Simulation summary

crystal  space group  theory  heat of formation [eV atom⁻¹]
MgHf2Ir  Fm-3m  optB88-vdW  -0.3